## AlO3Sb [R-3]
r2SCAN+D4 results
vacuum level difference across the freestanding monolayer: 0.00 eV

## ClInO [Pmmn]
optB86b-vdW results
vacuum level difference across the freestanding monolayer: 0.00 eV
EA of the isolated monolayer: 5.15 eV

## BiSb3O4Br4 [Amm2]
r2SCAN+D4 results
vacuum level difference across the freestanding monolayer: 0.34 eV

## Bi2AlTe2BrCl4 [C2/c]
r2SCAN+D4 results
vacuum level difference across the freestanding monolayer: 0.00 eV